{"compound": "TiW7 (2 1 1) surface", "space_group": "Im-3m", "method": "r2SCAN meta-GGA", "surface energy per unit area [J/m^2]": 3.65}
{"compound": "Al5Sb3Te3 (2 2 -1) surface", "space_group": "Cm", "method": "r2SCAN meta-GGA", "surface energy per unit area [J/m^2]": 0.59}
{"compound": "MgZnO2 (11-20) surface", "space_group": "P3m1", "method": "r2SCAN meta-GGA", "surface energy per unit area [J/m^2]": 1.35}
{"compound": "hexagonal BaFeO3 (10-12) surface", "method": "r2SCAN meta-GGA", "surface energy per unit area [J/m^2]": 1.07}